Computed values

According to r2SCAN, cubic LiRuIn2 [Fm-3m, #225] (remark: metallic, and in good metals electrons carry most of the heat) has an electronic heat conductivity λe at 300 K by the Wiedemann–Franz–Lorenz law of 65 W m-1 K-1, a Pugh's ratio B/G of 2.34, a vl of 4.50 km/s, a sound velocity vT (shear mode) of 2.35 km/s, a mean sound speed of 2.63 km/s, a Debye temp. of 305 K and a κ_min of 0.78 W m-1 K-1.
At the r2SCAN level, tetragonal RhPdZn2 [P4/mmm, #123] (remark: metallic, and in good metals electrons carry most of the heat) shows an electronic heat conductivity λe at 300 K by the Wiedemann–Franz–Lorenz law of 190 W m-1 K-1, a Pugh's ratio B/G of 2.36, a vl of 5.19 km/s, a sound velocity vT (shear mode) of 2.70 km/s, a mean sound speed of 3.02 km/s, a Debye temp. of 378 K and a κ_min of 1.0 W m-1 K-1.
At the r2SCAN level, ScCuSi [Pnma] (remark: metallic, and in good metals electrons carry most of the heat) shows an electronic heat conductivity λe at 300 K by the Wiedemann–Franz–Lorenz law of 15 W m-1 K-1, a Pugh's ratio B/G of 1.77, a vl of 6.60 km/s, a sound velocity vT (shear mode) of 3.75 km/s, a mean sound speed of 4.17 km/s, a Debye temp. of 497 K and a κ_min of 1.3 W m-1 K-1.
According to r2SCAN, luberoite (Pt5Se4) (remark: metallic, and in good metals electrons carry most of the heat) has a κe at 300 K (Wiedemann–Franz, PBEsol) of 33 W m-1 K-1, a Pugh's ratio B/G of 2.68, a vl of 4.12 km/s, a sound velocity vT (shear mode) of 2.06 km/s, a mean sound speed of 2.31 km/s, a Debye temp. of 258 K and a κ_min of 0.65 W m-1 K-1.
According to r2SCAN, Rh2PdGa3 [P4/mmm] (remark: metallic, and in good metals electrons carry most of the heat) has a κe at 300 K (Wiedemann–Franz, PBEsol) of 28 W m-1 K-1, a Pugh's ratio B/G of 3.67, a vl of 4.95 km/s, a sound velocity vT (shear mode) of 2.22 km/s, a mean sound speed of 2.50 km/s, a Debye temp. of 310 K and a κ_min of 0.90 W m-1 K-1.
According to r2SCAN, HfTaAl4 [F-43m] (remark: metallic, and in good metals electrons carry most of the heat) has an electronic heat conductivity λe at 300 K by the Wiedemann–Franz–Lorenz law of 40 W m-1 K-1, a Pugh's ratio B/G of 1.39, a vl of 5.95 km/s, a sound velocity vT (shear mode) of 3.61 km/s, a mean sound speed of 3.99 km/s, a Debye temp. of 468 K and a κ_min of 1.1 W m-1 K-1.
According to r2SCAN, Hf2NbSb [P4/mmm] (remark: metallic, and in good metals electrons carry most of the heat) has an electronic heat conductivity λe at 300 K by the Wiedemann–Franz–Lorenz law of 30 W m-1 K-1, a Pugh's ratio B/G of 1.83, a vl of 4.49 km/s, a sound velocity vT (shear mode) of 2.53 km/s, a mean sound speed of 2.81 km/s, a Debye temp. of 305 K and a κ_min of 0.71 W m-1 K-1.
According to r2SCAN, tetragonal LaCo2GeP [I4mm, #107] (remark: metallic, and in good metals electrons carry most of the heat) has a κe at 300 K (Wiedemann–Franz, PBEsol) of 27 W m-1 K-1, a Pugh's ratio B/G of 1.53, a vl of 5.35 km/s, a sound velocity vT (shear mode) of 3.16 km/s, a mean sound speed of 3.50 km/s, a Debye temp. of 410 K and a κ_min of 1.0 W m-1 K-1.
According to r2SCAN, rhombohedral V2AuC [R-3m, #166] (remark: metallic, and in good metals electrons carry most of the heat) has an electronic heat conductivity λe at 300 K by the Wiedemann–Franz–Lorenz law of 39 W m-1 K-1, a Pugh's ratio B/G of 1.98, a vl of 5.70 km/s, a sound velocity vT (shear mode) of 3.14 km/s, a mean sound speed of 3.49 km/s, a Debye temp. of 449 K and a κ_min of 1.2 W m-1 K-1.
At the r2SCAN level, orthorhombic Ag3Sn [Imm2, #44] (remark: metallic, and in good metals electrons carry most of the heat) shows an electronic heat conductivity λe at 300 K by the Wiedemann–Franz–Lorenz law of 79 W m-1 K-1, a Pugh's ratio B/G of 3.70, a vl of 3.46 km/s, a sound velocity vT (shear mode) of 1.54 km/s, a mean sound speed of 1.74 km/s, a Debye temp. of 194 K and a κ_min of 0.51 W m-1 K-1.
According to r2SCAN, Ca3Pd2Ga2 [Pbcm] (remark: metallic, and in good metals electrons carry most of the heat) has a κe at 300 K (Wiedemann–Franz, PBEsol) of 12 W m-1 K-1, a Pugh's ratio B/G of 2.15, a vl of 4.38 km/s, a sound velocity vT (shear mode) of 2.35 km/s, a mean sound speed of 2.62 km/s, a Debye temp. of 276 K and a κ_min of 0.63 W m-1 K-1.
According to r2SCAN, tetragonal LaNiSiN [P4/nmm, #129] (remark: metallic, and in good metals electrons carry most of the heat) has an electronic heat conductivity λe at 300 K by the Wiedemann–Franz–Lorenz law of 35 W m-1 K-1, a Pugh's ratio B/G of 2.04, a vl of 6.12 km/s, a sound velocity vT (shear mode) of 3.33 km/s, a mean sound speed of 3.72 km/s, a Debye temp. of 446 K and a κ_min of 1.2 W m-1 K-1.